DFT results

* indium gallium zinc oxide in P2/m, No. 10, V_{Ga}-Sn_{Ga} associate, Ga and Zn ordered in rows, charge -2, atom: Zn with 5 O at 1.97 to 2.08 Å, 3.1 Å from the defect: r²SCAN Zn Bader charge q (ground state) 1.35 e, Bader charge difference Δq of Zn (defective minus pristine crystal) 0.02 e